Crystal & System & Functional & Remark & Highest filled level relative to the polar Pca21 phase's (aligned at the anions) [eV] & Lowest empty level relative to the polar Pca21 phase's (aligned at the anions) [eV] \\
\hline
antipolar Pbca-Hf$_{0.5}$Zr$_{0.5}$O$_2$ with 3.12% of the host cations replaced by magnesium and 6.25% by tantalum & fully relaxed Zr$_{15}$Hf$_{14}$Ta$_2$MgO$_{64}$ supercell, one special quasi-random structure & HSE06 on r²SCAN+rVV10 geometries & not checked against measurements & -0.07 & -0.08 \\